Relaxed structures from a DFT study of an O vacancy near the interface of HfO2/SiO2 on Si(001)

They can include metastable forms and reference structures, such as a clean host or a free molecule. Learned potentials proposed many of the starting structures, and made any amorphous part.

A periodic cell (H4Hf33O129Si122, charge +2), relaxed in HSE06:
288
Lattice="10.8885 0 0 0 10.8885 0 1.0762 -0.3654 37.9438" pbc="T T T"
O 2.891 2.729 0.119
O 8.358 8.105 0.194
Si 4.054 3.862 0.327
Si 9.485 9.274 0.296
Si 1.641 1.73 0.449
Si 2.02 7.051 0.424
Si 4.122 9.37 0.434
Si 7.522 1.764 0.554
Si 9.185 3.554 0.627
Si 7.226 6.995 0.559
Si 2.858 0.042 1.63
Si 0.264 8.155 1.572
Si 8.495 0.013 1.731
Si 5.699 2.765 1.652
Si 8.333 5.377 1.813
Si 3.045 5.46 1.753
Si 5.651 8.206 1.781
Si 0.126 2.76 1.859
Si 4.297 1.373 2.986
Si 9.808 6.789 3.012
Si 1.554 9.535 3.018
Si 1.575 4.153 3.088
Si 7.054 9.577 3.075
Si 9.806 1.291 3.197
Si 6.949 4.09 3.162
Si 4.367 6.799 3.151
Si 5.651 0.032 4.4
Si 2.949 2.733 4.381
Si 8.374 2.702 4.442
Si 2.935 8.188 4.398
Si 8.425 8.16 4.379
Si 0.234 5.489 4.454
Si 5.669 5.454 4.541
Si 0.276 10.835 4.503
Si 1.628 1.369 5.792
Si 7.006 1.365 5.788
Si 4.271 4.075 5.805
Si 9.753 4.088 5.778
Si 1.591 6.844 5.788
Si 7.08 6.828 5.808
Si 4.307 9.541 5.77
Si 9.756 9.493 5.799
Si 8.384 -0.006 7.112
Si 0.236 2.726 7.13
Si 5.658 2.728 7.138
Si 2.933 5.468 7.132
Si 5.684 8.186 7.135
Si 2.972 0.015 7.16
Si 8.415 5.445 7.164
Si 0.227 8.157 7.164
Si 4.337 1.376 8.52
Si 9.739 1.357 8.47
Si 1.584 4.112 8.485
Si 7.02 4.08 8.494
Si 4.316 6.806 8.487
Si 9.767 6.804 8.533
Si 1.592 9.526 8.496
Si 7.05 9.543 8.497
Si 11.077 -0.025 9.821
Si 8.369 2.703 9.842
Si 2.977 2.782 9.826
Si 2.973 8.177 9.848
Si 5.717 0.021 9.858
Si 5.669 5.443 9.852
Si 11.123 5.44 9.875
Si 8.39 8.176 9.867
Si 1.584 1.377 11.059
Si 9.707 4.082 11.179
Si 1.606 6.818 11.207
Si 7.01 6.816 11.205
Si 4.377 9.532 11.184
Si 7.05 1.354 11.275
Si 4.338 4.102 11.259
Si 9.727 9.534 11.256
Si 2.991 0.083 12.382
Si 11.081 2.651 12.413
Si 5.699 2.725 12.638
Si 2.987 5.512 12.588
Si 8.365 5.464 12.55
Si 5.704 8.18 12.613
Si 11.13 8.171 12.565
Si 8.351 -0.042 12.683
Si 1.548 4.037 13.688
Si 1.694 9.603 13.725
Si 4.304 1.306 13.91
Si 9.808 1.322 13.911
Si 9.75 6.814 13.917
Si 7.042 4.122 13.994
Si 4.28 6.914 14.024
Si 7.022 9.478 14.136
Si 2.643 2.508 15.032
Si 10.953 5.175 15.045
Si 0.587 0.185 15.137
Si 8.75 2.974 15.158
Si 3.309 8.766 15.188
Si 5.116 10.394 15.215
Si 5.886 5.763 15.276
Si 8.253 7.846 15.441
O 1.59 1.389 15.596
O 9.863 4.082 15.672
O 7.08 6.763 15.766
H 0.849 5.798 16.136
O 3.073 3.325 16.379
O 8.178 2.211 16.496
O 11.231 10.248 16.545
H 5.386 -0.07 16.62
O 5.15 5.373 16.684
O 2.523 8.641 16.665
O 8.92 8.108 16.944
Si 1.316 9.352 17.491
Si 2.599 3.391 17.911
Si 7.874 2.72 17.986
O 6.473 3.524 17.95
O 10.044 5.929 17.98
O 1.077 3.984 18.055
Si 5.315 4.637 18.088
Si 9.815 7.521 18.158
O 11.253 8.253 18.208
O 9.226 3.489 18.499
O 2.672 1.916 18.553
O 3.827 4.216 18.612
Si 10.511 4.503 18.589
O 1.994 10.247 18.671
O 7.516 1.498 18.965
O 5.933 5.58 19.269
Si 2.071 0.755 19.463
O 9.066 7.753 19.628
O 0.565 1.242 19.869
O 6.666 10.083 19.972
Si 7.541 0.549 20.241
O 10.731 4.741 20.178
O 9.122 0.225 20.492
O 2.933 0.598 20.832
Si 6.363 5.186 20.767
Si 10.401 1.015 21.033
O 7.809 4.563 21.106
Si 9.217 7.981 21.214
Hf 5.994 8.78 21.247
O 5.271 4.152 21.416
O 6.333 6.65 21.495
O 7.06 1.207 21.637
Hf 9.72 4.458 21.75
O 3.241 5.775 21.66
O 10.337 8.952 21.692
O 10.044 2.402 21.881
O 4.157 8.243 21.933
O 7.836 8.518 22.009
O 9.347 6.57 22.085
O 2.84 3.162 22.153
Si 3.882 4.38 22.159
O 1.559 7.719 22.18
O 11.073 0.283 22.331
Si 3.017 7.193 22.377
O 5.459 10.221 22.585
Hf 3.129 1.051 22.711
O 11.262 4.795 23.125
Hf 0.725 9.259 23.145
Hf 7.561 6.626 23.27
O 2.631 9.993 23.298
Hf 6.584 0.818 23.509
O 4.886 1.9 23.589
O 1.595 1.827 23.712
O 3.834 4.596 23.824
O 6.436 5.006 23.796
Hf 10.443 1.538 23.908
O 8.833 4.876 23.945
O 8.403 1.982 23.983
Hf 1.846 3.834 24.124
O 3.341 7.189 24.061
O 5.875 7.587 24.056
Hf 4.466 9.175 24.12
Hf 10.428 6.07 24.64
O 8.703 7.467 24.742
O 11.473 7.858 24.686
O 10.693 10.643 24.789
Hf 7.473 3.616 24.904
O 6.217 10.146 24.932
Hf 5.014 5.911 24.972
O 3.707 0.333 25.165
O 10.999 3.043 25.235
O 1.352 5.478 25.417
O 6.585 1.678 25.535
Hf 4.546 2.162 25.714
O 2.714 3.017 25.877
O 5.601 4.018 25.928
Hf 2.165 7.283 26.006
O 3.73 8.737 26.037
O 6.673 6.311 26.328
O 3.746 5.969 26.532
O 9.776 6.021 26.531
O 8.622 9.795 26.533
Hf 8.302 7.621 26.718
Hf 6.824 -0.216 26.779
O 8 3.778 26.832
Hf 10.56 10.373 26.828
O 1.346 9.101 26.908
Hf 3.071 10.434 26.948
O 1.5 0.764 27.022
O 9.973 1.432 27.1
Hf 0.96 2.693 27.064
O 4.774 0.88 27.393
O 6.52 8.85 27.608
Hf 6.479 4.988 27.849
O 10.034 7.973 27.923
O 10.417 3.935 28.144
O 1.877 6.772 28.059
O 7.335 1.167 28.241
Hf 8.841 2.641 28.156
O 2.237 3.61 28.379
O 4.964 3.672 28.472
Hf 3.354 5.332 28.504
O 8.064 6.145 28.511
Hf 10.014 5.917 28.608
O 5.188 6.357 28.851
O 2.86 9.661 28.92
O 10.736 10.263 28.936
Hf 0.919 8.449 28.976
Hf 5.589 1.852 29.248
O 7.413 3.441 29.449
Hf 5.743 8.292 29.41
O 11.466 1.924 29.73
O 5.459 10.522 29.735
O 3.692 1.51 29.89
O 10.987 6.95 30.089
Hf 2.255 2.908 30.315
O 2.804 5.019 30.385
O 7.302 8.1 30.449
Hf 3.68 10.336 30.592
Hf 11.168 0.217 30.717
O 9.554 4.422 30.812
O 4.427 8.46 30.934
O 1.108 9.237 30.931
O 5.783 2.657 31.265
Hf 7.754 3.554 31.444
O 2.074 0.795 31.656
O 1.06 3.627 31.86
Si 7.672 8.433 31.985
O 8.026 1.74 32.108
O 3.452 3.381 32.144
Si 10.555 4.399 32.082
O 7.013 5.213 32.077
O 9.901 0.069 32.163
Hf 11.135 7.802 32.197
O 9.145 7.896 32.22
O 7.468 10.015 32.218
O 2.378 7.191 32.303
Hf 2.467 5.176 32.537
Si 4.809 2.665 32.574
O 11.185 5.79 32.601
Si 8.411 0.326 32.765
O 3.312 9.859 32.786
O 4.346 1.143 32.918
O 6.474 7.73 32.921
Si 2.858 0.487 33.088
O 4.724 5.994 33.077
Hf 4.012 7.952 33.068
O 9.711 3.634 33.233
Si 6.351 6.084 33.24
O 5.481 3.358 33.876
O 11.171 8.707 33.94
O 1.955 0.83 34.328
O 8.222 0.316 34.366
O 2.381 5.236 34.466
O 7.215 5.855 34.573
Si 9.986 3.497 34.889
O 3.353 7.64 34.881
O 11.507 2.894 35.136
O 3.493 2.592 35.309
O 9.23 7.519 35.261
O 8.739 2.613 35.361
Si 5.115 2.847 35.43
O 9.665 4.986 35.4
Si 10.73 8.174 35.409
O 6.186 1.609 35.539
Si 1.973 1.987 35.497
Si 2.391 6.47 35.521
Si 7.798 1.312 35.581
Si 8.493 6.112 35.575
O 11.776 6.997 35.755
O 10.806 9.257 36.627
O 5.445 3.848 36.652
O 1.915 1.258 36.923
O 8.185 0.739 37.019
O 2.829 5.894 36.956
O 7.834 6.048 37.036
H 10.732 3.61 37.233
H 5.844 9.564 37.157
O 4.123 7.864 37.893

A periodic cell (H4Hf33O129Si122, charge +1, net moment 1 μB), relaxed in HSE06:
288
Lattice="10.8885 0 0 0 10.8885 0 1.0762 -0.3654 37.9438" pbc="T T T"
O 2.874 2.718 0.129
O 8.328 8.098 0.182
Si 4.052 3.838 0.285
Si 9.468 9.253 0.265
Si 1.616 1.725 0.426
Si 2.012 7.048 0.386
Si 4.109 9.38 0.42
Si 7.208 6.964 0.49
Si 7.519 1.792 0.604
Si 9.185 3.564 0.624
Si 0.249 8.142 1.547
Si 2.839 0.045 1.619
Si 8.495 0.003 1.719
Si 5.68 2.776 1.67
Si 3.042 5.453 1.712
Si 5.642 8.187 1.736
Si 8.314 5.381 1.796
Si 0.117 2.756 1.853
Si 4.277 1.372 2.983
Si 9.791 6.789 2.996
Si 1.536 9.528 2.999
Si 7.041 9.562 3.045
Si 1.573 4.154 3.066
Si 4.354 6.795 3.122
Si 9.798 1.285 3.189
Si 6.935 4.104 3.161
Si 5.639 0.02 4.379
Si 2.935 2.735 4.374
Si 8.36 2.7 4.429
Si 0.223 5.485 4.432
Si 2.922 8.183 4.376
Si 8.411 8.16 4.365
Si 5.653 5.465 4.534
Si 0.267 10.832 4.494
Si 1.614 1.37 5.784
Si 6.99 1.36 5.771
Si 4.258 4.078 5.796
Si 9.742 4.086 5.764
Si 1.576 6.843 5.772
Si 7.066 6.834 5.801
Si 4.292 9.537 5.755
Si 9.741 9.494 5.789
Si 2.96 0.014 7.149
Si 8.369 -0.005 7.103
Si 0.221 2.726 7.122
Si 5.645 2.726 7.126
Si 2.916 5.47 7.124
Si 5.669 8.189 7.129
Si 8.402 5.445 7.152
Si 0.213 8.156 7.152
Si 4.322 1.377 8.512
Si 9.722 1.36 8.464
Si 1.568 4.114 8.479
Si 7.006 4.08 8.484
Si 4.3 6.808 8.48
Si 9.752 6.805 8.524
Si 1.577 9.527 8.486
Si 7.034 9.547 8.492
Si 11.062 -0.023 9.813
Si 8.353 2.706 9.838
Si 2.961 2.784 9.821
Si 5.654 5.444 9.844
Si 2.957 8.18 9.843
Si 5.701 0.024 9.855
Si 11.106 5.443 9.871
Si 8.374 8.177 9.861
Si 1.567 1.379 11.055
Si 9.689 4.086 11.178
Si 1.591 6.822 11.203
Si 6.993 6.817 11.202
Si 4.36 9.537 11.183
Si 7.033 1.359 11.273
Si 4.322 4.106 11.255
Si 9.712 9.537 11.25
Si 2.974 0.089 12.383
Si 11.064 2.655 12.411
Si 5.681 2.73 12.638
Si 2.972 5.518 12.586
Si 8.345 5.467 12.552
Si 5.686 8.182 12.613
Si 11.115 8.176 12.561
Si 8.335 -0.039 12.679
Si 1.533 4.043 13.685
Si 1.674 9.611 13.727
Si 4.284 1.315 13.912
Si 9.789 1.328 13.909
Si 9.735 6.82 13.913
Si 7.019 4.128 14.001
Si 4.26 6.923 14.03
Si 7.007 9.481 14.134
Si 2.625 2.522 15.04
Si 10.937 5.181 15.043
Si 0.567 0.193 15.139
Si 8.729 2.977 15.161
Si 3.286 8.778 15.197
Si 5.1 10.401 15.213
Si 5.863 5.772 15.287
Si 8.243 7.851 15.444
O 1.572 1.398 15.589
O 9.844 4.088 15.655
O 7.066 6.77 15.754
H 0.831 5.801 16.135
O 3.045 3.344 16.383
O 8.169 2.214 16.498
O 11.21 10.261 16.546
H 5.376 -0.062 16.616
O 5.131 5.405 16.7
O 2.502 8.665 16.673
O 8.909 8.107 16.942
Si 1.294 9.375 17.508
Si 2.587 3.404 17.926
O 6.473 3.557 17.919
Si 7.863 2.737 17.99
O 10.041 5.94 17.991
O 1.069 4.003 18.076
Si 5.311 4.66 18.104
Si 9.796 7.529 18.174
O 11.23 8.271 18.212
O 2.667 1.924 18.55
O 9.22 3.499 18.488
O 3.823 4.226 18.614
Si 10.5 4.516 18.622
O 1.966 10.275 18.68
O 7.479 1.522 18.963
O 5.929 5.59 19.288
Si 2.061 0.781 19.487
O 9.031 7.763 19.627
O 11.45 1.29 19.878
O 6.664 10.104 19.98
Si 7.538 0.571 20.244
O 10.704 4.749 20.206
O 9.125 0.265 20.457
O 2.924 0.622 20.846
Si 6.36 5.206 20.795
Si 10.392 1.049 21.041
O 7.801 4.563 21.107
Si 9.19 7.997 21.219
Hf 5.993 8.816 21.281
O 5.259 4.18 21.436
O 6.343 6.671 21.516
O 7.08 1.236 21.641
O 10.328 8.969 21.646
O 3.234 5.802 21.658
Hf 9.699 4.485 21.799
O 10.022 2.428 21.894
O 4.147 8.273 21.91
O 7.834 8.556 22.031
O 9.31 6.588 22.083
O 1.549 7.75 22.147
O 2.824 3.187 22.161
Si 3.862 4.405 22.172
O 11.055 0.309 22.328
Si 3.005 7.227 22.365
O 5.436 10.278 22.582
Hf 3.113 1.073 22.743
Hf 0.693 9.274 23.126
O 11.247 4.825 23.156
Hf 7.556 6.645 23.319
O 2.596 10.003 23.284
Hf 6.577 0.89 23.515
O 4.871 1.951 23.579
O 1.574 1.858 23.716
O 3.819 4.632 23.831
Hf 10.427 1.586 23.925
O 6.454 5.015 23.856
O 8.397 2.045 24.03
O 8.831 4.895 23.984
O 3.325 7.232 24.044
O 5.86 7.628 24.046
Hf 4.443 9.225 24.114
Hf 1.829 3.862 24.161
O 10.632 -0.222 24.743
Hf 10.401 6.067 24.723
O 11.448 7.862 24.659
O 8.706 7.484 24.775
O 6.215 10.2 24.909
Hf 5 5.944 24.965
O 3.697 0.355 25.097
Hf 7.499 3.652 25.071
O 10.999 3.08 25.269
O 6.569 1.726 25.542
O 1.348 5.51 25.459
Hf 4.529 2.198 25.698
O 2.713 3.035 25.875
O 5.56 4.049 25.962
Hf 2.138 7.345 25.987
O 3.693 8.789 26.017
O 6.67 6.331 26.304
O 3.736 6.039 26.512
O 8.611 9.818 26.524
O 9.735 6.025 26.601
Hf 6.827 -0.186 26.755
Hf 8.29 7.639 26.763
Hf 10.534 10.463 26.787
O 1.462 0.803 26.894
O 1.263 9.146 26.869
Hf 3.019 10.477 26.915
O 7.924 3.764 27.041
O 9.936 1.499 27.082
Hf 0.962 2.747 27.145
O 4.713 0.887 27.352
O 6.503 8.88 27.571
Hf 6.448 5.027 27.842
O 9.944 7.959 28.017
O 1.896 6.919 28.052
O 7.28 1.211 28.219
O 10.414 3.961 28.193
O 2.338 3.758 28.303
Hf 8.924 2.522 28.404
Hf 3.311 5.54 28.507
O 5.125 3.639 28.598
O 7.978 6.181 28.562
Hf 9.923 5.889 28.744
O 5.155 6.446 28.839
O 2.766 9.691 28.869
O 10.614 10.354 28.883
Hf 11.696 8.534 28.975
Hf 5.557 1.764 29.236
O 0.867 1.918 29.4
Hf 5.758 8.369 29.4
O 5.375 10.486 29.679
O 3.676 1.477 29.889
O 11.046 6.958 30.097
Hf 2.35 2.986 30.211
O 9.201 1.902 30.307
O 2.823 5.125 30.368
O 7.37 8.24 30.377
Hf 3.548 10.337 30.55
Hf 10.902 0.482 30.613
O 9.554 4.626 30.754
O 4.401 8.485 30.904
O 0.932 9.371 30.884
O 5.931 2.481 31.219
Hf 7.991 3.182 31.541
O 1.938 0.834 31.619
O 1.085 3.666 31.711
Si 7.721 8.386 31.945
O 3.578 3.411 32
Si 10.602 4.49 31.97
O 7.063 4.896 32.055
O 9.185 7.827 32.171
Hf 11.176 7.858 32.154
O 9.875 0.09 32.282
O 2.413 7.209 32.273
O 7.477 9.919 32.37
Si 4.871 2.596 32.485
Hf 2.551 5.186 32.486
O 11.254 5.81 32.606
O 7.814 1.657 32.727
O 6.514 7.559 32.743
O 3.217 9.837 32.716
O 4.26 1.122 32.826
O 4.733 5.937 32.943
Si 8.428 0.195 32.992
Si 2.756 0.475 33.006
Hf 4.073 7.949 32.988
O 9.764 3.58 33.071
Si 6.386 5.911 33.085
O 5.458 3.287 33.833
O 11.17 8.714 33.927
O 1.939 0.779 34.32
O 2.447 5.205 34.43
O 7.203 5.808 34.487
O 8.305 0.016 34.606
Si 10.002 3.418 34.756
O 3.43 7.609 34.822
O 11.532 2.878 35.067
O 9.261 7.442 35.226
O 3.51 2.518 35.306
O 8.82 2.469 35.254
O 9.634 4.891 35.279
Si 5.136 2.769 35.375
Si 10.746 8.132 35.369
O 6.224 1.544 35.492
Si 1.977 1.949 35.458
Si 8.486 6.043 35.478
Si 2.447 6.455 35.459
Si 7.833 1.216 35.589
O 11.828 6.983 35.703
O 5.462 3.768 36.614
O 10.802 9.207 36.605
O 1.886 1.261 36.91
O 2.862 5.896 36.917
O 7.862 5.989 36.967
O 8.149 0.794 37.094
H 5.826 9.585 37.147
H 10.718 3.598 37.22
O 4.098 7.886 37.886

A periodic cell (H4Hf33O129Si122), relaxed in HSE06:
288
Lattice="10.8885 0 0 0 10.8885 0 1.0762 -0.3654 37.9438" pbc="T T T"
O 2.866 2.722 0.16
O 8.323 8.107 0.206
Si 4.042 3.847 0.291
Si 9.465 9.261 0.261
Si 1.607 1.725 0.424
Si 2.01 7.051 0.371
Si 4.108 9.389 0.425
Si 7.202 6.968 0.483
Si 7.514 1.794 0.578
Si 9.182 3.568 0.62
Si 0.246 8.144 1.54
Si 2.834 0.05 1.623
Si 8.488 0.011 1.712
Si 5.678 2.777 1.661
Si 3.032 5.46 1.712
Si 5.638 8.189 1.738
Si 8.307 5.383 1.792
Si 0.108 2.756 1.854
Si 4.276 1.376 2.98
Si 9.787 6.791 2.99
Si 1.531 9.527 2.997
Si 7.038 9.567 3.042
Si 1.565 4.156 3.064
Si 4.346 6.799 3.122
Si 9.788 1.287 3.189
Si 6.93 4.103 3.157
Si 5.634 0.022 4.378
Si 2.931 2.739 4.372
Si 8.354 2.703 4.43
Si 0.216 5.487 4.431
Si 2.916 8.186 4.378
Si 8.407 8.162 4.362
Si 5.647 5.465 4.53
Si 0.26 10.832 4.49
Si 1.609 1.371 5.781
Si 6.985 1.361 5.772
Si 4.252 4.08 5.796
Si 9.736 4.088 5.765
Si 1.57 6.843 5.772
Si 7.061 6.835 5.797
Si 4.288 9.54 5.755
Si 9.736 9.494 5.789
Si 2.954 0.016 7.149
Si 8.364 -0.004 7.103
Si 0.216 2.726 7.121
Si 5.639 2.727 7.128
Si 2.911 5.471 7.125
Si 5.664 8.189 7.127
Si 8.396 5.447 7.152
Si 0.208 8.156 7.153
Si 4.316 1.378 8.513
Si 9.718 1.36 8.464
Si 1.562 4.114 8.48
Si 7.001 4.081 8.485
Si 4.295 6.809 8.48
Si 9.746 6.805 8.526
Si 1.572 9.527 8.487
Si 7.029 9.546 8.492
Si 11.058 -0.022 9.815
Si 8.348 2.706 9.839
Si 2.956 2.784 9.823
Si 5.649 5.444 9.846
Si 2.953 8.181 9.844
Si 5.695 0.024 9.856
Si 11.1 5.442 9.873
Si 8.368 8.176 9.864
Si 1.562 1.379 11.057
Si 9.684 4.084 11.182
Si 1.587 6.821 11.204
Si 6.988 6.816 11.206
Si 4.355 9.536 11.186
Si 7.027 1.358 11.274
Si 4.317 4.106 11.258
Si 9.707 9.537 11.251
Si 2.968 0.088 12.387
Si 11.06 2.654 12.415
Si 5.676 2.73 12.641
Si 2.968 5.518 12.59
Si 8.339 5.463 12.557
Si 5.681 8.18 12.617
Si 11.11 8.174 12.562
Si 8.33 -0.041 12.68
Si 1.529 4.043 13.689
Si 1.67 9.608 13.728
Si 4.278 1.314 13.916
Si 9.784 1.324 13.91
Si 9.73 6.818 13.914
Si 7.012 4.124 14.008
Si 4.256 6.921 14.036
Si 7.004 9.478 14.138
Si 2.62 2.522 15.049
Si 10.932 5.18 15.047
Si 0.559 0.186 15.143
Si 8.722 2.969 15.167
Si 3.281 8.778 15.202
Si 5.096 10.4 15.215
Si 5.855 5.768 15.3
Si 8.243 7.848 15.45
O 1.565 1.394 15.579
O 9.837 4.085 15.643
O 7.062 6.768 15.746
H 0.826 5.8 16.137
O 3.034 3.337 16.391
O 8.17 2.2 16.499
O 11.207 10.256 16.546
H 5.373 -0.062 16.616
O 5.126 5.407 16.71
O 2.498 8.669 16.672
O 8.911 8.101 16.938
Si 1.291 9.376 17.519
Si 2.578 3.397 17.94
O 6.468 3.548 17.891
Si 7.859 2.727 17.995
O 10.039 5.935 17.989
O 1.063 4.003 18.076
Si 5.312 4.651 18.115
Si 9.792 7.523 18.184
O 11.229 8.263 18.204
O 9.216 3.497 18.475
O 2.656 1.916 18.555
O 3.821 4.217 18.613
Si 10.495 4.513 18.64
O 1.964 10.277 18.681
O 7.467 1.513 18.96
O 5.939 5.57 19.292
Si 2.058 0.777 19.512
O 9.023 7.768 19.62
O 11.444 1.28 19.888
O 6.66 10.094 19.976
Si 7.529 0.562 20.249
O 10.699 4.744 20.214
O 9.121 0.27 20.45
Si 6.371 5.2 20.81
O 2.924 0.614 20.859
Si 10.384 1.046 21.058
O 7.809 4.545 21.097
Si 9.191 8 21.22
Hf 5.991 8.815 21.299
O 5.262 4.18 21.442
O 6.363 6.673 21.507
O 7.068 1.23 21.637
O 10.348 8.959 21.62
O 3.238 5.787 21.673
Hf 9.702 4.48 21.829
O 10.026 2.429 21.899
O 4.146 8.254 21.888
O 7.844 8.57 22.034
O 9.303 6.587 22.065
O 2.837 3.176 22.177
Si 3.872 4.396 22.2
O 1.55 7.731 22.155
O 11.037 0.297 22.339
Si 3.009 7.216 22.376
O 5.414 10.279 22.578
Hf 3.121 1.062 22.773
Hf 0.689 9.258 23.134
O 11.263 4.826 23.158
Hf 7.568 6.651 23.33
O 2.586 9.985 23.28
Hf 6.574 0.878 23.524
O 4.878 1.955 23.574
O 1.573 1.846 23.723
O 6.461 5.023 23.837
O 3.828 4.628 23.853
Hf 10.427 1.57 23.955
O 8.399 2.021 24.012
O 8.843 4.889 23.959
O 3.339 7.237 24.049
O 5.871 7.629 24.047
Hf 4.436 9.22 24.126
Hf 1.833 3.854 24.184
Hf 10.412 6.053 24.742
O 11.454 7.849 24.665
O 10.631 10.639 24.739
O 8.723 7.465 24.781
O 6.215 10.185 24.893
Hf 7.491 3.637 25.045
Hf 5.031 5.939 24.993
O 3.7 0.35 25.068
O 10.998 3.086 25.27
O 6.569 1.708 25.529
O 1.364 5.507 25.468
Hf 4.529 2.202 25.704
O 2.71 3.025 25.891
O 5.568 4.028 25.947
Hf 2.149 7.342 26.01
O 3.7 8.797 26.026
O 6.697 6.287 26.316
O 3.745 6.046 26.512
O 8.602 9.794 26.522
O 9.762 6.012 26.615
Hf 6.815 -0.22 26.755
Hf 8.293 7.61 26.782
Hf 10.518 10.462 26.796
O 1.451 0.799 26.864
O 1.27 9.144 26.875
Hf 3.01 10.49 26.915
O 7.963 3.774 26.964
O 9.92 1.487 27.057
Hf 0.933 2.737 27.173
O 4.699 0.904 27.343
O 6.5 8.845 27.561
Hf 6.5 4.954 27.899
O 9.963 7.952 28.023
O 1.943 6.931 28.073
O 7.28 1.165 28.177
O 10.39 3.94 28.215
O 2.286 3.79 28.314
Hf 8.861 2.523 28.409
O 5.003 3.688 28.544
Hf 3.365 5.513 28.503
O 7.996 6.22 28.555
Hf 9.924 5.871 28.763
O 5.198 6.43 28.848
O 2.765 9.737 28.876
O 10.616 10.351 28.876
Hf 11.706 8.529 28.976
Hf 5.618 1.859 29.221
O 0.927 1.89 29.363
Hf 5.774 8.355 29.395
O 5.409 10.496 29.655
O 3.732 1.516 29.919
O 11.054 6.95 30.108
Hf 2.369 2.987 30.203
O 9.27 1.907 30.283
O 2.889 5.125 30.38
O 7.384 8.241 30.381
Hf 3.603 10.379 30.527
Hf 10.9 0.504 30.59
O 9.524 4.658 30.762
O 4.415 8.496 30.897
O 0.901 9.372 30.884
O 5.862 2.544 31.233
Hf 7.908 3.231 31.392
O 1.944 0.855 31.614
O 1.063 3.7 31.652
Si 7.717 8.418 31.948
Si 10.578 4.498 31.968
O 7.056 4.941 32.038
O 3.511 3.407 32.066
Hf 11.162 7.873 32.141
O 9.175 7.854 32.201
O 9.877 0.109 32.272
O 2.4 7.228 32.262
O 7.467 9.957 32.341
Si 4.834 2.623 32.511
Hf 2.508 5.202 32.46
O 7.804 1.707 32.632
O 11.24 5.82 32.607
O 3.228 9.856 32.702
O 6.511 7.596 32.757
Si 8.413 0.255 32.933
O 4.261 1.14 32.87
O 4.735 5.963 32.948
Si 2.755 0.488 32.996
Hf 4.066 7.962 32.961
O 9.802 3.59 33.095
Si 6.386 5.943 33.077
O 5.437 3.321 33.853
O 11.186 8.72 33.933
O 1.939 0.789 34.319
O 2.441 5.225 34.42
O 7.211 5.828 34.482
O 8.28 0.079 34.556
Si 10.006 3.44 34.749
O 3.426 7.635 34.818
O 11.528 2.885 35.104
O 9.267 7.458 35.245
O 3.5 2.531 35.343
O 8.814 2.508 35.271
O 9.644 4.909 35.304
Si 5.123 2.795 35.381
Si 2.453 6.474 35.44
Si 10.756 8.141 35.365
O 6.217 1.579 35.515
Si 1.971 1.951 35.459
Si 8.491 6.056 35.47
Si 7.827 1.251 35.567
O 11.837 7 35.733
O 5.444 3.79 36.632
O 10.798 9.218 36.611
O 1.884 1.251 36.916
O 2.877 5.906 36.904
O 7.857 6.004 36.964
O 8.153 0.796 37.071
H 10.734 3.618 37.23
H 5.83 9.597 37.158
O 4.097 7.896 37.899
